crystal & case & method & remark & result \\
\hline
SiOC(CH3)(CHC(CH3)(O)) on Rh(111) & - & optB88-vdW//rev-vdW-DF2 & the same calculation in rev-vdW-DF2 missed its lab check & ΔE_form (ref. CH4(g), H2O(g), SiH4(g), H2(g)) 2.34 eV \\
CHC(CH)N adsorbed on the Si-terminated CoSi2(111) surface precovered with 16.1 Si atoms/nm² & 1.12 nm² cell & rev-vdW-DF2 & this method missed its lab check on clean surfaces & energy of formation from CH4(g), NH3(g) and H2(g) 5.74 eV; coverage-induced change in adsorption energy from the clean surface (positive if weaker) 1.37 eV \\
Al(CH3CH(CH2)CH3) adsorbed on Al-terminated γ-TiAl(110) & - & r2SCAN+rVV10//rev-vdW-DF2 & the same calculation in rev-vdW-DF2 missed its lab check; the slab's lower magnetic state isn't used & formation energy w.r.t. Al(s) + CH4(g) + H2(g) 1.74 eV \\
CHCHCCHCH adsorbed on Ni(111) & - & rev-vdW-DF2 & this method missed its lab check & energy of formation from CH4(g) and H2(g) 5.02 eV \\